Calculations on gamma-TiAl ((001) plane strained biaxially by +1.5%) with DFT-PBE yield an atomic volume of 16 Å³ per atom.